Computed values

When the (11$\bar{2}$0) surface plane of rhombohedral Co$_4$FeNi$_2$ (R3m, rhombohedral) (film thickness 3.7 Å) is calculated with MACE-MPA-0 (machine-learned potential), the E$_{surf}$ is 2.4 J/m².